Calculated properties

According to HSE12s, ordered Fe3Ga0.5In0.5 (space group P4/mmm) (in the Fe6GaAl lattice) has a computed band gap of 0.00 eV. At the DFT-r2SCAN level, Fe2CoCuB4 (space group Imm2) (uniaxially strained by -0.8% along [100]) shows a density of states within about 0.2 eV of the Fermi level of 0.416 states/eV per atom, a spin polarisation near the Fermi level of -21.98 % and a largest spin moment on one atom of 1.235 μB. At the LDA+SOC level, La2Pd4GaAl3 (space group P-4m2) (uniaxially strained by -3.6% along [001]) shows a volume of 18.6 Å³/atom. According to PBEsol+DMFT, ReCo2Ge (space group Fm-3m) has a computed band gap of 0.00 eV. According to HSE12s, BaLaGe2 (space group Cmcm) has a density of states within about 0.2 eV of the Fermi level of 0.580 states/eV per atom. At the BEEF-vdW level, WSeS (space group C2/m) (C2/m order with 55% unlike pairs) (remark: doubtful: it includes the strain energy of another functional's geometry) shows a formation energy of -0.64 eV/atom. At the DFT-HSE06 level, LuTaN2O (space group P4mm) (P = 10 GPa) shows a lattice constant a of 3.903 Å, a lattice constant c of 4.126 Å, a density of 10.57 g/cm³, a mean distance to the nearest neighbour of 1.992 Å and a mean distance from the Lu site to its 4 nearest neighbours of 2.262 Å. According to DFT-r2SCAN, ScRh4Al3 (space group R-3m) (in the ScRh4Ga3 lattice) has a mean distance to the nearest neighbour of 2.563 Å and a mean distance from the Al site to its first shell of neighbours of 2.768 Å.